Relaxed structures from a DFT study of the gas-phase protolysis Sn(NH2)3Cl + NH3 → Sn(NH2)4 + HCl

They can include metastable forms and fragments. Learned potentials proposed many of the starting structures.

The reactants' complex (1 Cl, 9 H, 4 N and 1 Sn atoms, singlet), relaxed in ωB97X-D3(BJ):
15
pbc="F F F"
Sn 0.114 0.364 0.272
Cl -0.478 -0.367 2.449
N 1.756 -0.551 -0.455
H 2.573 0.046 -0.396
H 1.977 -1.43 -0.003
N -1.451 0.838 -0.91
H -1.489 0.295 -1.764
H -1.449 1.816 -1.175
N 0.832 2.23 0.647
H 1.393 2.275 1.49
H 0.102 2.926 0.752
N -0.847 -1.88 -0.198
H -0.566 -2.302 -1.077
H -0.613 -2.508 0.564
H -1.854 -1.753 -0.194
